Simulation summary

At the r2SCAN level, Al₈PdSc₂ (P4/mmm, tetragonal) shows a mean interband ε2 from 800 to 2500 nm of 23.